compound; space group; case; theory; remark; result
Mg4ZnS5; R3m; -; optB88-vdW; -; E_f -1.52 eV/atom
germanium diphosphide; Pa-3; at 4 GPa; DFT-PBEsol; -; lowest Γ-point phonon frequency excluding acoustic modes (imaginary reported as negative) 86.86 cm^-1
RbKNaSb; P63mc; -; MS-PBEl; doubtful: the cell isn't fully relaxed; E_f -0.41 eV/atom
Sc3AlN4; I4/mmm; +1% equibiaxial strain in (001); DFT-r2SCAN; -; calculated VBM–CBM gap 0.78 eV